Computed values

Calculations on a (100)-oriented Nb3B2 surface (P4/mbm, no. 127) (t_film = 6.2 Å) with MACE-MPA-0 (machine-learned potential) yield a surface energy σ of 2.6 J m-2.
Calculations on a (100)-oriented ZrTiSi2 surface (Pmn21, no. 31) (t_film = 3.7 Å) with LDA yield an electron work function of 4.0 eV.